First-principles data

We ran HISS on interstitial hydrogen near the interface between GeO2 and Ge(001) (0.8 Å into the amorphous GeO2 from interface 1, bonded to 1 O at charge +1, bonded to 1 O at charge -1) (remark: one site in one model; one charge is only metastable; the H stays a proton, with its electrons on the stack's own atoms; the same calculation in HSE06 missed its lab check) and found that its +1/0 trap level above the germanium valence band edge is 1.21 eV.

We ran B2GP-PLYP-D3(BJ)//ωB97X-D3(BJ) on the reaction SiCl3(NiPr2)(g) + e⁻ → SiCl2(NiPr2)⁺(g) + Cl⁻(g) + e⁻ (remark: not checked against measurements) and found that its thermodynamic threshold energy at 0 K is 7.49 eV.

We ran PBE0-D3(BJ)//ωB97X-D3(BJ) on the ionizing electron–SnCl(OH)2 collision producing SnCl(OH) + OH⁺ + 2e in the gas phase (remark: not checked against measurements) and found that its thermodynamic threshold energy at 0 K is 14.71 eV.

We ran LC-ωPBE-D3(BJ)/SMD//B3LYP-D4 with no outer waters on the reaction of [Ta(O2)2(OH)2(H2O)]⁻ with H2O2 in water to give [Ta(O2)3(H2O)2]⁻ and H2O (ligand, in any protonation state: peroxide) (remark: not checked against measurements, and ωB97M-V/SMD's mean absolute error on binding constants is 8.1 log units) and found that its logarithmic equilibrium constant log K at 25 °C is -2.1.

We ran PBE0-D3(BJ) on gaseous [Mo(OMe)5]2 (remark: a ground state's spin is unsure) and found that its μ is 0.00 D, its highest occupied molecular orbital eigenvalue, ε_HOMO is -5.67 eV, its theoretical HOMO-LUMO energy gap is 3.64 eV, its zero-point energy (ZPE) is 1108.1 kJ/mol, its standard molar entropy at 298 K is 883 J/(mol K) and its harmonic ν̃ of the most intense IR band is 519 cm^-1.

When substitutional Ge on the Ta site 0.6 Å below the N-terminated ε-TaN(10-11) surface (Ge relaxes off the site) is calculated with rev-vdW-DF2 (remark: this method missed its lab check on pure metals), the E_f(Ge_Ta) with respect to solid Ge and Ta is 1.49 eV.

We ran DFT (r2SCAN) on shear displacement of 1/6[11-2] across the (111) slip plane in boron arsenide in F-43m, No. 216 (in the glide set, beside an intrinsic fault, as in twinning) and found that its modulus of the Burgers vector for this slip is 1.953 Å.

When a nickel interstitial in monoclinic hafnium oxide in P21/c, No. 14 (charge +1, spin 1/2, about Ci symmetry, nucleus: O with 4 Hf at 2.14 to 2.28 Å, 2.68 Å from the atom with the most spin, mean of 2 alike) is calculated with r²SCAN on HSE06 geometries, the ¹⁷O nuclear quadrupole coupling e²Qq/h is -0.91 MHz and the N↑ − N↓ in the atom's Voronoi cell is -0.005 electrons.

We ran HSE06 (relaxed in HSE06) on an interstitial O2 molecule in amorphous In-Ga-Zn oxide (In:Ga:Zn = 1:1:2) (at a site beside a void where it rests at charge 0 as a triplet O2 molecule, with O bonded to no metal, and O bonded to no metal, Fermi level at the conduction band minimum, against O2 gas) (remark: a learned potential made the glass; not checked against measurements, and a related check on crystals missed; without dispersion; one site in one model; includes a lasting rearrangement of the glass) and found that its formation energy in charge state -2 is -0.83 eV.

We ran ωB97M-V/SMD//B3LYP-D4 on the aqueous cleavage of the Si-Cl bond of SiH3-Cl by water (3 further explicit waters, in pure water, associative path) (remark: this method missed its lab check; the change with temperature is unreliable) and found that its overall free-energy barrier ΔG‡ (80 °C, largest climb from the reactants or any earlier minimum) is 29.8 kJ/mol, its common logarithm of the transition-state theory (TST) rate per bond per second in pure water at 80 °C is 8.5, its overall free-energy barrier ΔG‡ (160 °C, largest climb from the reactants or any earlier minimum) is 40.8 kJ/mol and its common logarithm of the transition-state theory (TST) rate per bond per second in pure water at 160 °C is 8.0.

We ran LAK on CaAuCd in Pnma, No. 62 (r2SCAN structure, axes b < a < c) and found that its ballistic-limit conductance per cross-sectional area, current crossing the (111) plane is 0.475 ×10¹⁵ S/m².

When Ti at the Σ5 (001) twist grain boundary in bcc Mo (one solute atom per 0.99 nm²) is calculated with RPBE (remark: only its sign in r2SCAN was checked against measurements), the ΔW_sep per solute atom (Rice-Wang), solute at the most stable site of either fracture surface, negative for embrittlement is -0.26 eV.